| Crystal | Method | Remark | Acceptor level [eV] | Log10 of the compensating charge per cm³ |
|---|---|---|---|---|
| crystal of Cu₂O with sodium doping of 10^18 per cm³, thermally annealed at 400 °C following 680 °C growth at anion share 0 under hydrogen at 10^−2 bar | VASP (PBEsol with hybrid band edges) | hydrogen from H2 or its compound with the anion, whichever gives it the lower chemical potential | 0.145 | 17.81 |